| crystal | symmetry | case | functional | result |
|---|---|---|---|---|
| Ti3SbO2 | P-3m1 | - | WC | density of states within about 0.2 eV of the Fermi energy 0.840 states/eV per atom |
| MgPdNiIn | F-43m | - | PBEsol | density of states within about 0.2 eV of the Fermi energy 0.491 states/eV per atom; ⟨vF⟩ 7.167 10⁵ m/s; VRH shear modulus G 33.47 GPa; Young's modulus E in the Hill approximation 92.08 GPa; stiffness matrix element C11 135.1 GPa; stiffness matrix element C12 117.6 GPa |
| Hf5Fe | C2/m | +1.5% uniaxial strain parallel to [001] | OFR2 | density of states within about 0.2 eV of the Fermi energy 1.041 states/eV per atom |
| SrPbCu2As2 | P-3m1 | - | rMS-RPBEl | density of states within about 0.2 eV of the Fermi energy 0.220 states/eV per atom |
| TiNiCo2 | P4/mmm | - | LDA | density of states within about 0.2 eV of the Fermi energy 1.183 states/eV per atom; ⟨vF⟩ 2.170 10⁵ m/s; spin polarization near EF -16.50 %; largest atomic spin magnetic moment 0.625 μ_B |
| HfAuGeSi | P4/nmm | - | WC | density of states within about 0.2 eV of the Fermi energy 0.420 states/eV per atom |
| ZrTi4Co | P4/mmm | - | TM | density of states within about 0.2 eV of the Fermi energy 0.993 states/eV per atom; spin polarization near EF -0.88 %; largest atomic spin magnetic moment 0.835 μ_B |
| LuAuSi | P-6m2 | +2.25% [0001] uniaxial strain, lateral dimensions fixed | HSE06 | density of states within about 0.2 eV of the Fermi energy 0.207 states/eV per atom |
| Hf4Ru3Zn | P4/mmm | - | AM05 | density of states within about 0.2 eV of the Fermi energy 0.274 states/eV per atom |
| TaW6 | C2/m | - | LDA | density of states within about 0.2 eV of the Fermi energy 0.380 states/eV per atom |
| NbAu4 | R-3m | - | PBEsol | density of states within about 0.2 eV of the Fermi energy 0.489 states/eV per atom |
| Yb2AgAuIn4 | Amm2 | +3% uniaxial strain along [010] | SCAN | density of states within about 0.2 eV of the Fermi energy 0.310 states/eV per atom |